Simulation summary

Task: estimate the r2SCAN meta-GGA result for Ca2IrSi2 (P4/mbm, #127).
Answer: resistivity–mean free path product along the worst axis 49.8 ×10⁻¹⁶ Ω m²